First-principles data

| Crystal | Space group | System | Theory | Remark | Result |
|---|---|---|---|---|---|
| gas-phase dissociative electron attachment e⁻ + SeH(NEtMe) → SeH⁻ + NEtMe | - | - | PBE0-D3(BJ)//ωB97X-D3(BJ) | not checked against measurements | 0 K thermochemical threshold energy -0.15 eV |
| bare Si(100), with buckled dimers (p(2×2)) | - | Si atom (in C3H9Si; bonded to 3 C, and to Si of the surface) of reacted SiMe3F (split into C3H9Si (on Si) and F (on Si)), coverage 0.85 per nm² | PBEsol ΔSCF on r2SCAN+rVV10 geometries | its lab check passed, but had no case like this; other products may be lower | silicon 2p3/2 ionisation energy referred to the adsorbate-free surface's vacuum level after calibration against a single measured line 104.82 eV; Si 2p3/2 core-level shift with respect to the substrate line 0.48 eV |
| bismuth ad-atom on a single freestanding sheet of 2H-phase MoTe$_2$ | - | - | rev-vdW-DF2 | not checked against measurements | binding energy of the free neutral atom to the sheet (positive if bound) 0.46 eV |
| Si dangling bond (backed by two Si and one O) with added Cl near the interface of HfO2/SiO2 on Si(001) | - | d = 0.6 Å into Si, interface 1: upper Si(001)/SiO$_2$ | hybrid DFT (HSE06) | one site in one model; the site was built around H, so may be tight; a lower structure may be missing; not checked against measurements | Cl binding energy at fixed charge state q = 0 (free-atom reference, positive = bound) 3.81 eV; binding energy E$_b$ with respect to a free Cl atom (E$_F$ at the Si VBM, E$_b$ > 0 if bound) 3.41 eV; binding energy E$_b$ with respect to a free Cl atom (E$_F$ at Si mid-gap, E$_b$ > 0 if bound) 3.81 eV; binding energy relative to an isolated Cl atom with the Fermi level at the Si conduction band minimum (positive = bound) 3.81 eV |
| non-crystalline InGaZnO$_4$ formed by cooling at 270 kelvin per picosecond | - | O atom (bonded to 1 In and 2 Ga; 3.91 Å from the defect) at interstitial H (charge +1; as a hydroxyl; nearest metals Ga at 2.5 Å, In at 2.7 Å, Zn at 3.0 Å, In at 3.2 Å and Ga at 3.6 Å) | DFT (r2SCAN) | not checked against measurements; a learned potential made the glass; without the cell's charged background, about 0.2 eV higher per unit of positive charge; with the core hole its sign may differ | initial-state chemical shift of the O 1s binding energy from its mean in the defect-free film 0.22 eV; O 1s BE shift (initial state only, same atom, defective minus pristine) 0.01 eV |
| YPdGe | Imm2 | r2SCAN structure, axes a < c < b | DFT (r2SCAN) | - | ballistic conductance per unit area across the (111) plane 0.376 ×10¹⁵ S/m² |
| wurtzite Al$_{0.75}$Sc$_{0.25}$N with Be on 2.08% of the cation sites and O on 2.08% of the anion sites | - | no applied stress, one SQS realization with cell contents Al$_{35}$Sc$_{12}$BeN$_{47}$O, uniformly poled (one domain) | DFT (PBEsol) | not checked against measurements | elastic stiffness C$_{11}$ 305 GPa; elastic stiffness C$_{12}$ 142 GPa; elastic stiffness C$_{13}$ 126 GPa; elastic stiffness C$_{33}$ 219 GPa; elastic stiffness C$_{44}$ 98 GPa |
| Sc-substituted polar orthorhombic HfO$_2$ with Sc on 6.25% of cation sites and 1.56% of the O sites vacant to compensate it | - | one Hf$_{30}$Sc$_2$O$_{63}$ quasi-random supercell as a single-domain (111) film, equibiaxial strain of +3%, Voigt axes set with 1 on the long axis and 3 on the polarization vector counted from the fluorite structure | r2SCAN+rVV10 | not checked against measurements | e31 piezoelectric coefficient -3.85 C/m2; e32 piezoelectric coefficient -2.31 C/m2; e15 piezoelectric coefficient -0.57 C/m2; e24 piezoelectric coefficient 0.66 C/m2 |